Task: estimate the LAK on r²SCAN geometries result for a Zn atom (bonded to 4 O; 3.12 Å from the defect) at interstitial H (charge -1; as a hydroxyl; nearest metals Zn at 2.5 Å, Zn at 2.5 Å, Zn at 2.5 Å, Zn at 2.6 Å and Zn at 3.1 Å) in In-Ga-Zn oxide (amorphous, 1:1:4 metal atomic ratio) (remark: such values missed their lab check; a learned potential made the glass; metals trap two of the electrons, and in HSE06 such forms are almost never as stable as charge +1).
Answer: C_Q(⁶⁷Zn) 19.5 MHz

Q: What does r²SCAN give for a Zn atom (bonded to 5 O; 3.04 Å from the defect) at interstitial H (charge -1; as H on metal; nearest metals Ga at 1.6 Å, Zn at 1.7 Å, In at 2.9 Å, Zn at 3.0 Å and Zn at 3.5 Å) in a-InGaZnO4 (remark: such values missed their lab check; a learned potential made the glass; usually not the lowest form at this charge; includes a lasting rearrangement of the glass)?
A: The C_Q(⁶⁷Zn) is 20.0 MHz and the quadrupolar asymmetry is 0.29.

Q: What does HSE06 on r²SCAN geometries give for a Zn atom (bonded to 4 O; 3.20 Å from the defect) at interstitial H (charge +1; as a hydroxyl; nearest metals Zn at 2.5 Å, In at 2.6 Å, Zn at 2.6 Å, Zn at 2.6 Å and Zn at 2.6 Å) in amorphous In-Zn-O with In:Zn = 1:3 (remark: such values missed their lab check; a learned potential made the glass; the sign means little, as η is near 1)?
A: The C_Q(⁶⁷Zn) is 17.3 MHz.

Q: What does r²SCAN give for a Zn atom (with a share of the trapped electrons; neighbours O at 2.00, 2.07 and 2.21 Å; nearest metal Zn at 2.58 Å; 1.59 Å from the defect) at an O vacancy (charge 0; the missing O was bonded to 1 Ga and 3 Zn; nearest metals Zn at 1.4 Å, Zn at 1.6 Å, Zn at 2.0 Å, Ga at 2.5 Å and Zn at 2.9 Å) in amorphous In-Ga-Zn oxide (In:Ga:Zn = 1:3:6) (remark: such values missed their lab check; a learned potential made the glass)?
A: The C_Q(⁶⁷Zn) is 21.1 MHz and the quadrupolar asymmetry is 0.44.

Q: What does LAK on r²SCAN geometries give for a Zn atom (bonded to 4 O at 1.93 to 2.06 Å) (the higher in coupling of 2 such) in amorphous Ga-Zn-O with Ga:Zn = 1:5 (defect-free, quenched sample 1) (remark: such values missed their lab check; a learned potential made the glass)?
A: The C_Q(⁶⁷Zn) is 21.2 MHz.

Q: What does HSE06 on r²SCAN geometries give for a Zn atom (bonded to 3 O at 1.84 to 1.96 Å) in In-Ga-Zn oxide (amorphous, 2:1:1 metal atomic ratio) (defect-free, quenched sample 6) (remark: such values missed their lab check; a learned potential made the glass)?
A: The C_Q(⁶⁷Zn) is 53.8 MHz.

Task: estimate the HSE06 on r²SCAN geometries result for a Zn atom (bonded to 5 O; 2.50 Å from the defect) at an O vacancy (charge +2; the missing O was bonded to 1 In, 1 Ga and 2 Zn; nearest metals In at 2.4 Å, Zn at 2.5 Å, Zn at 2.8 Å, Ga at 3.0 Å and Ga at 3.3 Å) in In-Ga-Zn oxide (amorphous, 1:3:2 metal atomic ratio) (remark: such values missed their lab check; a learned potential made the glass).
Answer: C_Q(⁶⁷Zn) 23.2 MHz

Q: What does LAK on r²SCAN geometries give for a Zn atom (bonded to 4 O at 1.89 to 2.11 Å) in In-Ga-Zn oxide (amorphous, 4:2:3 metal atomic ratio) (defect-free, quenched sample 3) (remark: such values missed their lab check; a learned potential made the glass; the sign means little, as η is near 1)?
A: The C_Q(⁶⁷Zn) is -25.3 MHz.